ScNiAl₄ (110) (space group #11), 3.8 Å film by DFT-PBEsol → E_vac − E_F 4.23 eV
M-fergusonite samarium niobate by SevenNet-l3i5+D3(BJ) (machine-learned potential) → cell volume per atom 13.1 Å³/atom
Sr₃SeF₃ (space group #148), O on the F site (OF), 1 in 12 by DFT-r2SCAN → net spin magnetisation per cell 1 μ_B, maximum local spin moment 0.022 μ_B
Ta₆Mo (space group #166) by vdW-DF3-opt2 → DOS within ~0.4 eV of E_F 1.195 states/eV per atom